DFT results

r²SCAN gives monoclinic MgHg2ZnTe3S (space group No. 8) an atomic volume of 30 Å^3/atom.

PBEsol predicts that tetragonal AuGaTe2 (space group No. 122) has a Voigt–Reuss–Hill shear modulus of 20.55 GPa, an aggregate Young's modulus Y (VRH) of 54.82 GPa, a second-order elastic constant C11 of 72.89 GPa, a second-order elastic constant C12 of 47.01 GPa, a second-order elastic constant C13 of 46.20 GPa and a second-order elastic constant C33 of 69.59 GPa.